Q: What does DFT-r2SCAN give for an O atom (bonded to 3 In and 1 Ga at 2.02 to 2.29 Å) in non-crystalline InGaZnO4 (defect-free, melt-quenched sample 4) (remark: such values missed their lab check; a learned potential made the glass)?
A: The quadrupole coupling C_Q of ¹⁷O is -1.36 MHz and the field-gradient asymmetry η is 0.45.